Simulation summary

| Formula | Space group | Case | Theory | Remark | Result |
|---|---|---|---|---|---|
| MoFeB | Fmmm | +1% isotropic strain within the (001) plane | SevenNet-0 (machine-learned potential) | - | strain energy 1.917 meV per atom; direction-averaged in-plane stress σ_ip (positive for tension) 2.833 GPa |
| Sc2O3 | C2/m | -3.6% strain applied along the [001] axis | rigid-ion Morse (force field) | - | strain energy 13.06 meV per atom; uniaxial stress σ (positive in tension) -9.331 GPa |
| SiO2 | Cmcm | +1% biaxial (100) strain at constant perpendicular cell length | Tersoff (force field) | - | strain energy 2.740 meV per atom; direction-averaged in-plane stress σ_ip (positive for tension) 2.179 GPa |
| hexagonal-diamond Ge | P63/mmc | sheared by +2.4% between the [11-20] and [0001] axes | Tersoff (force field) | - | strain energy 2.176 meV per atom; stress in shear 1.280 GPa |
| CoAgCu3 | I4mm | +0.8% isotropic strain within the (001) plane | PET-OMat-S (machine-learned potential) | - | strain energy 0.530 meV per atom; direction-averaged in-plane stress σ_ip (positive for tension) 0.794 GPa |
| Ga2TeSe | R3m | +2% isotropic strain within the (0001) plane | SevenNet-0+D3(BJ) (machine-learned potential) | - | strain energy 4.846 meV per atom; direction-averaged in-plane stress σ_ip (positive for tension) 1.405 GPa |
| MnFePtNi9 | P4mm | +1% isotropic strain within the (110) plane | SevenNet-0 (machine-learned potential) | - | strain energy 2.083 meV per atom; direction-averaged in-plane stress σ_ip (positive for tension) 2.909 GPa |
| Nb2AlC MAX phase | P63/mmc | +1.6% isotropic strain within the (11-20) plane | PET-OMAD-S (machine-learned potential) | - | strain energy 7.480 meV per atom; direction-averaged in-plane stress σ_ip (positive for tension) 5.149 GPa |
| akimotoite (MgSiO3) | R-3 | +3% isotropic strain within the (0001) plane | r2SCAN | - | strain energy 27.20 meV per atom; direction-averaged in-plane stress σ_ip (positive for tension) 15.86 GPa |
| YGaN2 | P3m1 | +2.4% isotropic strain within the (0001) plane | PBE | doubtful: it includes the strain energy of another functional's geometry | strain energy 0.879 meV per atom |
| PdSb2 | C2/c | -3.6% isotropic strain within the (001) plane | r2SCAN | - | strain energy 25.18 meV per atom; direction-averaged in-plane stress σ_ip (positive for tension) -4.407 GPa |
| Ba2TiSnO6 | P4/mmm | +1.6% biaxial (100) strain at constant perpendicular cell length | rigid-ion Morse (force field) | - | strain energy 7.370 meV per atom; direction-averaged in-plane stress σ_ip (positive for tension) 5.253 GPa |
| CoB | Pnma | +1% uniaxial strain along [100] | PET-OMAD-S (machine-learned potential) | - | strain energy 0.703 meV per atom; uniaxial stress σ (positive in tension) 2.998 GPa |
| ScLuO3 | P3m1 | +1.6% isotropic strain within the (0001) plane | LDA | - | strain energy 5.600 meV per atom; direction-averaged in-plane stress σ_ip (positive for tension) 4.897 GPa |
| HfTi4N5 | Immm | sheared by +1.2% between the [010] and [001] axes | GFN1-xTB (tight binding) | - | strain energy 0.419 meV per atom; stress in shear 1.194 GPa |
| Pb3Cd2Se5 | C2/m | -2% isotropic strain within the (001) plane | PBEsol | - | strain energy 7.551 meV per atom; direction-averaged in-plane stress σ_ip (positive for tension) -2.316 GPa |